Computed values

[r2SCAN+rVV10] Si(111) with 100% of its topmost atoms present as Si–H (one H each), band of the skeletal bend at N bonded to two C and Hf (mixed with the skeletal bend at Hf bonded to three N and Si; 3 modes per cell) at the reacting site after the step Si-H* + Hf(NEtMe)4 → Si-Hf(NEtMe)3* + HNEtMe, 1.2 nm² surface cell (remark: the product may have lower forms): harmonic wavenumber (intensity-weighted mean) = 421 cm-1, harmonic wavenumber with D in place of H = 373 cm-1
[DFT (PBEsol)] a-SiO2 terminated by OH at an areal density of 4.1 nm⁻², band of the Si-H stretch of SiH bonded to two Cl and O (one mode per cell) at the reacting site after the step O-H* + SiHCl3 → O-SiHCl2* + HCl, 1.5 nm² surface cell (remark: such values missed their lab check in r2SCAN+rVV10; one small patch, and a learned potential made the glass; the product may have lower forms): harmonic wavenumber = 2247 cm-1
[hybrid DFT (HSE06)] diamond-cubic Ge, N_Ge–Si_Ge complex, at the measured lattice, charge +1, C3v symmetry, local vibrational mode: the highest of 4, shared by the defect's N and Si: harmonic wavenumber (64-site cell, one k-point) = 495 cm-1
[DFT (PBEsol)] clean AlN(10-10), band of the twist of NH2 bonded to Al and N (mixed with the rock of NH2 bonded to Al and N; one mode per cell) at the reacting site after the step N2H4(g) → N2H3* + H* (at two bonded surface atoms (bare Al and bare N)), 1.2 nm² cell (remark: the product may have lower forms): harmonic wavenumber = 1230 cm-1
[DFT (r2SCAN)] baddeleyite-type HfO2, C_O–Sc_Hf complex, charge +2, at a 3-fold site of O, C1 symmetry, local vibrational mode: the highest of 2, mainly a stretch of O-C (remark: its lab check passed, but had no case like this): harmonic wavenumber = 1082 cm-1, harmonic wavenumber (¹³C in place of ¹²C at the defect's C) = 1056 cm-1, harmonic wavenumber (¹⁸O in place of ¹⁶O at an O 1.37 Å from the defect's C) = 1062 cm-1
[PBEsol at r2SCAN's lattice] 4H-SiC, O_C–O_i complex, 4H polytype, charge +2, Cs symmetry, local vibrational mode: the 2nd highest of 2, in a phonon gap (remark: its lab check passed, but had no case like this): harmonic wavenumber = 637 cm-1
[rev-vdW-DF2] hydroxylated α-Al2O3(0001), with 15.3 bridging OH per nm², band of the rock of CH3 bonded to N (mixed with the antisymmetric deformation of CH3 bonded to N; the highest in wavenumber of 3 such; one mode per cell) at the reacting site after the step O-H* + SiMe2(NMe2)2 → O-SiMe2(NMe2)* + HNMe2, 1.4 nm² cell (remark: such values missed their lab check in r2SCAN+rVV10; the product may have lower forms): harmonic wavenumber = 1252 cm-1
[PBEsol at r2SCAN's lattice] beta-Si3N4, N_Si, charge 0, C1 symmetry, local vibrational mode: the 2nd highest of 3 found about its light atoms, in a phonon gap (remark: its lab check passed, but had no case like this; further local modes may be missing): harmonic wavenumber = 786 cm-1
[HSE06 at r2SCAN's lattice] β-Ga2O3, Hf_Ga–N_O complex, charge 0, at a 4-fold site of O and a 6-fold site of Ga, C1 symmetry, local vibrational mode: the only one, mainly a stretch of Ga-N (remark: its lab check passed, but had no case like this; may lie within the host's longitudinal optical band): harmonic wavenumber = 838 cm-1